Computed values

## (100) La$_{3}$Nb$_{8}$O$_{24}$ surface [C2/m, #12], half a layer of O termination above O and, on the other side, half a layer of O termination above Nb$_{2}$O$_{2}$
DFT (r2SCAN) results
mean surface energy: 1.04 J/m²
mean tensile surface stress averaged over directions: 0.5 N/m

## (01-11) Mg$_{3}$Nb$_{6}$O$_{11}$ surface [P-3m1, #164], half a layer of Mg termination above Nb and, on the other side, half a layer of Mg termination above Nb$_{4}$O$_{5}$
DFT (r2SCAN) results
mean surface energy: 1.74 J/m²
mean tensile surface stress averaged over directions: 1.2 N/m

## Zr3Zn [Pm-3n], (100) surface, ending in Zr over Zr2Zn and, on the other side, ending in Zr2Zn over Zr
DFT (r2SCAN) results
mean surface energy: 1.84 J/m²
mean tensile surface stress averaged over directions: 1.6 N/m

## (021) LiBS$_{2}$O$_{8}$ surface [Pc, #7], half a layer of O termination above O, O (out of 3 O) and 2 O and, on the other side, 2 O (out of 3 O) termination above half a layer of O and O
DFT (r2SCAN) results
mean surface energy: 0.43 J/m²
filled surface states above valence top: 2.41 eV
empty surface states below conduction bottom: 1.21 eV
mean tensile surface stress averaged over directions: -0.1 N/m

## (110) CrNiAs$_{2}$ surface [Pnnm, #58], 0.25 As (out of As) termination above As and 2 Cr and, on the other side, 0.75 As (out of As) termination above 2 Ni
DFT (r2SCAN) results
mean surface energy: 1.12 J/m²
mean tensile surface stress averaged over directions: 1.3 N/m

## (110) fresnoite-type barium titanium germanate surface [P4bm, #100], half a layer of O termination above Ti$_{2}$O$_{2}$ and, on the other side, half a layer of O termination above Ba
DFT (r2SCAN) results
mean surface energy: 1.02 J/m²
filled surface states above valence top: 0.66 eV
empty surface states below conduction bottom: 0.64 eV
mean tensile surface stress averaged over directions: -0.3 N/m

## (010) HfTiN surface [Cmmm, #65], half a layer of Hf termination above Hf and, on the other side, half a layer of Hf termination above Ti$_{2}$N$_{2}$
DFT (r2SCAN) results
mean surface energy: 2.53 J/m²
mean tensile surface stress averaged over directions: 2.7 N/m

## (101) Sr$_{3}$TiRuO$_{7}$ surface [I4mm, #107], half a layer of Sr termination above O, Sr, O and TiO and, on the other side, half a layer of Sr termination above O, Sr, O and RuO
DFT (r2SCAN) results
mean surface energy: 1.17 J/m²
mean tensile surface stress averaged over directions: 1.6 N/m

## (100) Y$_{2}$IrPtIn$_{4}$ surface [Amm2, #38], half a layer of In termination above In and YIr and, on the other side, half a layer of In termination above YPt
DFT (r2SCAN) results
mean surface energy: 1.31 J/m²
mean tensile surface stress averaged over directions: 2.1 N/m

## (001) La$_{2}$YSi$_{2}$ surface [P4/mbm, #127], 2 La termination above YSi$_{2}$ and, on the other side, YSi$_{2}$ termination above 2 La
DFT (r2SCAN) results
mean surface energy: 1.21 J/m²
mean tensile surface stress averaged over directions: 1.7 N/m

## (100) Ti$_{3}$Pd$_{5}$ surface [P4/mmm, #123], TiPd$_{3}$ termination above Ti$_{2}$Pd$_{2}$ and, on the other side, Ti$_{2}$Pd$_{2}$ termination above TiPd$_{3}$
DFT (r2SCAN) results
mean surface energy: 2.17 J/m²
mean tensile surface stress averaged over directions: 2.1 N/m

## (001) YPd$_{2}$Si$_{2}$ surface [I4/mmm, #139], Y termination above Si and, on the other side, Si termination above 2 Pd
DFT (r2SCAN) results
mean surface energy: 1.78 J/m²
mean tensile surface stress averaged over directions: 0.3 N/m

## (010) Ni$_{4}$Sn$_{3}$Sb surface [Pmm2, #25], half a layer of Ni termination above SnSb and, on the other side, half a layer of Ni termination above 2 Sn
DFT (r2SCAN) results
mean surface energy: 1.74 J/m²
mean tensile surface stress averaged over directions: 1.2 N/m

## (0001) NbFe$_{6}$Ge$_{6}$ surface [P6/mmm, #191], 2 Ge termination above Ge and, on the other side, Ge termination above 3 Fe
DFT (r2SCAN) results
mean surface energy: 1.20 J/m²
mean tensile surface stress averaged over directions: 2.5 N/m

## (10-12) DyAl$_{3}$Cl$_{12}$ surface [P3$_{1}$12, #151], Cl termination above 2 Cl and, on the other side, Cl termination above Cl and 2 Cl
r²SCAN+rVV10 results
mean surface energy: 0.21 J/m²
filled surface states above valence top: 1.03 eV
empty surface states below conduction bottom: 0.59 eV
mean tensile surface stress averaged over directions: 0.0 N/m

## Hf3Zn3N [Fd-3m], (100) surface, ending in 4 Hf over Hf and, on the other side, ending in Hf over 2 Zn
DFT (r2SCAN) results
mean surface energy: 2.11 J/m²
mean tensile surface stress averaged over directions: 1.7 N/m

## DyPt2Ge2 (001) [#129], outermost layer Pt, subsurface 2 Ge and, on the other side, outermost layer Dy, subsurface Ge
DFT (r2SCAN) results
mean surface energy: 1.55 J/m²
mean tensile surface stress averaged over directions: 0.5 N/m

## (100) CsCl-type LaCd surface, La termination above Cd and, on the other side, Cd termination above La
DFT (r2SCAN) results
mean surface energy: 0.97 J/m²
mean tensile surface stress averaged over directions: 0.8 N/m

## (10-11) MnFe$_{3}$ surface [P6$_{3}$/mmc, #194], 2 Fe termination above 2 Fe and, on the other side, MnFe termination above MnFe
DFT (r2SCAN) results
mean surface energy: 2.19 J/m²
mean tensile surface stress averaged over directions: 0.4 N/m

## (211) Cu$_{2}$InO$_{4}$ surface [I4$_{1}$/a, #88], O termination above O and InO and, on the other side, Cu termination above O
DFT (r2SCAN) results
mean surface energy: 1.24 J/m²
mean tensile surface stress averaged over directions: 3.3 N/m

## (100) TmRh$_{3}$C surface [Pm-3m, #221], TmRh termination above Rh$_{2}$C and, on the other side, Rh$_{2}$C termination above TmRh
DFT (r2SCAN) results
mean surface energy: 1.92 J/m²
mean tensile surface stress averaged over directions: 3.6 N/m

## (111) Sr$_{3}$InO surface [Pm-3m, #221], Sr$_{3}$In termination above O and, on the other side, O termination above Sr$_{3}$In
r²SCAN+rVV10 results
mean surface energy: 0.97 J/m²
mean tensile surface stress averaged over directions: -0.5 N/m

## (010) FeIr$_{2}$ surface [Cmcm, #63], Fe termination above Ir and, on the other side, Ir termination above Ir
DFT (r2SCAN) results
mean surface energy: 2.15 J/m²
mean tensile surface stress averaged over directions: 2.0 N/m

## (110) ordered Ga$_{0.25}$Al$_{0.75}$As surface [P-43m, #215], GaAlAs$_{2}$ termination above Al$_{2}$As$_{2}$ and, on the other side, Al$_{2}$As$_{2}$ termination above GaAlAs$_{2}$
DFT (r2SCAN) results
mean surface energy: 0.82 J/m²
empty surface states below conduction bottom: 0.18 eV
mean tensile surface stress averaged over directions: 0.6 N/m

## (0001) Ba$_{3}$Sc$_{2}$TaO$_{9}$ surface [P-3m1, #164], half a layer of Sc termination above Ba and, on the other side, half a layer of Sc termination above BaO$_{3}$
DFT (r2SCAN) results
mean surface energy: 1.57 J/m²
mean tensile surface stress averaged over directions: -0.1 N/m

## (110) alpha-niobium dioxide surface [I4$_{1}$/a, #88], O termination above O and Nb
DFT (r2SCAN) results
mean surface energy: 1.18 J/m²
mean tensile surface stress averaged over directions: -0.1 N/m

## (001) Ga$_{2}$VO$_{4}$ surface [Imma, #74], Ga termination above 2 O and, on the other side, Ga$_{2}$O$_{4}$ termination above Ga
DFT (r2SCAN) results
mean surface energy: 1.01 J/m²
mean tensile surface stress averaged over directions: 1.6 N/m

## (001) Ba$_{2}$AgMoO$_{6}$ surface [C2/m, #12], Ag termination above O and, on the other side, O termination above Ba
DFT (r2SCAN) results
mean surface energy: 0.68 J/m²
mean tensile surface stress averaged over directions: 0.1 N/m

## (100) ordered Ta$_{0.375}$Nb$_{0.625}$ surface [P4/mmm, #123], TaNb$_{3}$ termination above Ta$_{2}$Nb$_{2}$ and, on the other side, Ta$_{2}$Nb$_{2}$ termination above TaNb$_{3}$
DFT (r2SCAN) results
mean surface energy: 2.52 J/m²
mean tensile surface stress averaged over directions: 0.4 N/m

## (111) L21 ScCu$_{2}$In surface, Sc termination above Cu and, on the other side, Cu termination above In
DFT (r2SCAN) results
mean surface energy: 1.54 J/m²
mean tensile surface stress averaged over directions: 1.9 N/m

## (20-1) Zr$_{2}$Cr$_{3}$Mn surface [C2/m, #12], Zr termination above Cr and, on the other side, Cr$_{2}$Mn termination above Zr
DFT (r2SCAN) results
mean surface energy: 2.03 J/m²
mean tensile surface stress averaged over directions: 0.0 N/m

## (100) thallium dihydrogen phosphate surface [P2$_{1}$/c, #14], half a layer of H termination above O
DFT (r2SCAN) results
mean surface energy: 0.17 J/m²
mean tensile surface stress averaged over directions: 0.1 N/m